At the r2SCAN+rVV10 level, NaCl-type TbAs(100)/NaCl-type LiI(100) (remark: this method failed a lab check: work of separation) shows a work of separation W_sep of 0.847 J/m².
At the r²SCAN level, Ir on top of GaP(001) shows a specific interfacial energy of 0.838 J/m².
At the r2SCAN+rVV10 with HSE06 band edges level, ZrSeS/MoxW1−xSe2 (x = 0.5) bilayer shows a conduction band step from Mo0.5W0.5Se2 to ZrSeS of -1.14 eV.
According to HSE06 with spin–orbit coupling, the interface of Si1−xGex (x = 0.5) with Si0.5Ge0.40625Sn0.09375 on a (001) Si0.5Ge0.5 substrate has a conduction band step from Si0.5Ge0.5 to Si0.5Ge0.40625Sn0.09375 of -0.00312 eV, a valence band step from Si0.5Ge0.40625Sn0.09375 to Si0.5Ge0.5 of -0.226 eV, a calculated energy gap of Si0.5Ge0.5 of 0.968 eV and a calculated energy gap of Si0.5Ge0.40625Sn0.09375 of 0.739 eV.
At the r2SCAN+rVV10 level, AlB2-type ThNi2(10-11)/cubic antiperovskite Sr3BiN(100) (remark: this method failed a lab check: work of separation) shows a work of separation W_sep of 1.32 J/m².
According to r2SCAN+rVV10 with HSE06 band edges, tetragonal SnF4(001) contacted by CdI2-type PdTe2(0001) (remark: this method failed a lab check: a barrier's change between two metals on one substrate) has an n-type Schottky barrier of 0.0663 eV and a p-type Schottky barrier of 5.48 eV.
According to r2SCAN+rVV10, Pnma CaSnO3(010) on C2/m Al2O3(100) has a work of separation W_sep of 2.24 J/m², a minimum interfacial distance of 1.88 Å and an interface dipole barrier of -0.235 eV.
At the HSE06 with spin–orbit coupling level, the interface of Si0.0625Ge0.90625Sn0.03125 with Si on a (110) Si0.75Ge0.25 substrate shows a conduction band step from Si0.0625Ge0.90625Sn0.03125 to Si of -0.229 eV, a valence band step from Si to Si0.0625Ge0.90625Sn0.03125 of 0.949 eV, a calculated energy gap of Si0.0625Ge0.90625Sn0.03125 of 0.332 eV and a calculated energy gap of Si of 1.05 eV.
At the r2SCAN+rVV10 level, tetragonal TaTe4(100)/monoclinic HfO2(11-1) shows a minimum interfacial distance of 3.12 Å and an interface dipole barrier of -0.573 eV.
At the r2SCAN+rVV10 level, Fm-3m TiN(100) on Fm-3m Ar(100) (remark: this method failed a lab check: work of separation) shows a work of separation W_sep of 0.180 J/m².
According to r²SCAN, Au3Ir on amorphous Al2O3 (remark: a learned potential made the glass) has a vacuum work function of the electrode cleaved from the insulator of 5.11 eV and an unrelaxed interfacial separation energy per unit area of 0.463 J/m².
At the HSE06 level, W3O7 (space group #143) shows a calculated band-gap energy of 0.0 eV.